CuC2NH2I in P-1; PBEsol+D3; volume: 14.1 Å³ per atom
V3Cr7W2 in Immm; r²SCAN; density of states within about 0.4 eV of the Fermi level: 0.595 states/eV per atom; highest zone-centre vibration of the computed cell: 339.1 cm⁻¹; energy of mixing from VW3 and VCr3 in the Fm-3m structure: 13.37 meV/atom
Cd1 Ni4 Sc1 in F-43m; N12; volume: 13.1 Å³ per atom
O1 Sr2 Te1 in P4/nmm; WC; theoretical smallest direct gap: 1.932 eV
LaCu4Ga in Cmmm; r²SCAN+SOC; density of states within about 0.2 eV of the Fermi level: 0.461 states/eV per atom
Ge2 La1 Mn1 Pd1 in I-4m2, -1% biaxial strain in the (110) plane; GAM; density of states within about 0.2 eV of the Fermi level: 0.445 states/eV per atom; spin polarisation near the Fermi level: -12.15 %; largest spin moment on one atom: 3.884 μB; energy relative to the unstrained cell: 2.772 meV/atom; mean in-plane stress, positive in tension: -1.707 GPa
Ca4MgZnP2As2 in Cm; r²SCAN; mean electron effective mass: 0.36 electron masses
Al1 Ir1 Li2 O4 in P2/m; TPSS; theoretical band gap: 1.76 eV